PET-MAD gives Hf₂₄In₇Ga₈B₂₄ (P321, No. 150) (temperature: 1000) a difference between the largest and the smallest expansion along the cell's axes, from 300 K to 1000 K, in dynamics under a universal potential of 1.5 10⁻⁶/K.